CsRbK2Cd4As4 (C2/m), +2.4% uniaxial strain along [001], other dimensions held | r2SCAN | energy relative to the unstrained cell: 4.588 meV/atom | uniaxial stress, positive in tension: 1.875 GPa
MgZnO2 (R3m), -4.5% uniaxial strain along [11-20] | PBEsol | energy relative to the unstrained cell: 10.12 meV/atom | uniaxial stress, positive in tension: -6.093 GPa
RbK2LaCl6 (#146), +3% [0001] uniaxial strain | PBEsol | energy relative to the unstrained cell: 0.968 meV/atom | uniaxial stress, positive in tension: 0.300 GPa
Rb2SeCl4IBr (#107), [100]–[001] shear strain: +2.25% | r2SCAN | energy relative to the unstrained cell: 0.352 meV/atom | shear stress: 0.180 GPa
InGaN2 (R3m), +2% biaxial strain in the (0001) plane, other dimensions held | PET-OMAD-S (machine-learned potential) | energy relative to the unstrained cell: 10.92 meV/atom | mean in-plane stress, positive in tension: 6.261 GPa
Sc3Zr2TiCo6 (Cmmm), +2.4% biaxial strain in the (001) plane | PET-OMat-S (machine-learned potential) | energy relative to the unstrained cell: 11.36 meV/atom | mean in-plane stress, positive in tension: 4.859 GPa
Ba2LaTaO6 (C2/m), -2% biaxial strain in the (001) plane | PET-OMAD-S (machine-learned potential) | energy relative to the unstrained cell: 5.215 meV/atom | mean in-plane stress, positive in tension: -2.741 GPa
SrMo2Si2C (#123), [100]–[001] shear strain: +1.2% | PET-OMAD-S (machine-learned potential) | energy relative to the unstrained cell: 0.652 meV/atom | shear stress: 1.048 GPa
ordered In0.75Al0.25As0.5Sb0.5 (#25), +3% [010] uniaxial strain | PET-OMAD-S (machine-learned potential) | energy relative to the unstrained cell: 4.787 meV/atom | uniaxial stress, positive in tension: 1.720 GPa
Cs3TeO4F (#215), ε_biax = +3% in the (111) plane | PBEsol | energy relative to the unstrained cell: 5.275 meV/atom | mean in-plane stress, positive in tension: 1.022 GPa
ordered MgBr0.5I1.5 (#6), -1.5% [010] uniaxial strain | MACE-MPA-0+D3(BJ) (machine-learned potential) | energy relative to the unstrained cell: 1.101 meV/atom | uniaxial stress, positive in tension: -0.731 GPa
ZrNbSe4 (#119), -0.5% [001] uniaxial strain | PBEsol | energy relative to the unstrained cell: 0.113 meV/atom | uniaxial stress, positive in tension: -0.367 GPa
ordered BaSe0.25Te0.75 (#65), ε_biax = +1.6% in the (001) plane | r2SCAN | energy relative to the unstrained cell: 4.010 meV/atom | mean in-plane stress, positive in tension: 0.932 GPa
Ta2Si (#164), ε_biax = -2% in the (10-10) plane | MACE-MPA-0 (machine-learned potential) | energy relative to the unstrained cell: 8.979 meV/atom | mean in-plane stress, positive in tension: -4.505 GPa
GaB4As3PSb (#1), -0.8% [100] uniaxial strain | SG4 | energy relative to the unstrained cell: 0.576 meV/atom | uniaxial stress, positive in tension: -1.466 GPa
CaYSeS (#160), [0001]–[1-100] shear strain: +1.2% | MACE-MPA-0 (machine-learned potential) | energy relative to the unstrained cell: 0.603 meV/atom | shear stress: 0.689 GPa